compound, symmetry, functional, remark, result, measured
Be3Mn4Si3O12S, P-43n, hybrid DFT (HSE06), not the ground state, Poisson's ratio (Hill average) 0.324; longitudinal speed of sound in a polycrystal 7.659 km/s; transverse speed of sound in a polycrystal 3.905 km/s; elastic Debye temperature 563.0 K, -
K2LiRhH6, Fm-3m, PET-OMAD-S (machine-learned potential), -, Poisson's ratio (Hill average) 0.172; longitudinal speed of sound in a polycrystal 4.601 km/s; transverse speed of sound in a polycrystal 2.897 km/s; elastic Debye temperature 416.5 K, -
ordered Cs0.5Li0.5Br, Immm, DFT (PBEsol), doubtful, Poisson's ratio (Hill average) 0.312; transverse speed of sound in a polycrystal 1.353 km/s; elastic Debye temperature 140.5 K, -
zinc-blende manganese monoselenide, -, DFT (r2SCAN), -, Poisson's ratio (Hill average) 0.384; longitudinal speed of sound in a polycrystal 4.203 km/s; transverse speed of sound in a polycrystal 1.827 km/s; elastic Debye temperature 207.5 K, "MnSe (cubic, Fm-3m): Debye temperature 360 K"
Sb4SiSe7S, R3m, DFT (PBEsol), -, Poisson's ratio (Hill average) 0.411; longitudinal speed of sound in a polycrystal 2.985 km/s; transverse speed of sound in a polycrystal 1.160 km/s; elastic Debye temperature 129.2 K, -
ZrPtNi4, F-43m, DFT (PBEsol), -, Poisson's ratio (Hill average) 0.296; longitudinal speed of sound in a polycrystal 5.658 km/s; transverse speed of sound in a polycrystal 3.046 km/s; elastic Debye temperature 436.2 K, -
CaAsP, Pm, DFT (r2SCAN), -, Poisson's ratio (Hill average) 0.243; longitudinal speed of sound in a polycrystal 5.148 km/s; transverse speed of sound in a polycrystal 2.998 km/s; elastic Debye temperature 354.5 K, -
platinous sulfide (PtS), Fm-3m, DFT (r2SCAN), -, Poisson's ratio (Hill average) 0.390; longitudinal speed of sound in a polycrystal 4.298 km/s; transverse speed of sound in a polycrystal 1.827 km/s; elastic Debye temperature 245.0 K, -
PbAlO3, Pm-3m, DFT (PBEsol), -, Poisson's ratio (Hill average) 0.319; longitudinal speed of sound in a polycrystal 5.261 km/s; transverse speed of sound in a polycrystal 2.713 km/s; elastic Debye temperature 410.0 K, -
Rb2RuI6, Fm-3m, DFT (PBEsol), -, Poisson's ratio (Hill average) 0.321; longitudinal speed of sound in a polycrystal 2.093 km/s; transverse speed of sound in a polycrystal 1.074 km/s; elastic Debye temperature 107.4 K, -
cubic perovskite caesium calcium hydride, -, DFT-LDA, -, Poisson's ratio (Hill average) 0.186; longitudinal speed of sound in a polycrystal 4.236 km/s; transverse speed of sound in a polycrystal 2.630 km/s; elastic Debye temperature 329.9 K, -
Ir7Ga, Fm-3m, HISS, -, Poisson's ratio (Hill average) 0.244, -